## GaAlSc2Y2N6 (space group C2)
GGA-PBEsol results
electron band mass: 0.31 m_0

## NiMoSi (space group F-43m), neutral Ni monovacancy (V_Ni), 24-atom cell
GGA-PBEsol results
mean outward displacement of first-shell atoms from the defect site: -0.237 Å
maximum host-atom displacement: 0.799 Å